Computed values

Crystal, Space group, Theory, Volume [A^3/atom]
TcMo2Ge3Si3, #67, DFT-r2SCAN, 14.8